DFT results

According to HSE06 hybrid DFT, ClCs3I2 (P-3m1) has a computed Eg^dir of 5.02 eV, a computed band gap with SOC of 4.69 eV and a computed lowest direct bandgap including spin-orbit interaction of 4.69 eV.
At the HSE06 hybrid DFT level, ClO4RbSZn (P21/c) shows a computed Eg^dir of 6.60 eV and a computed band gap with SOC of 6.56 eV.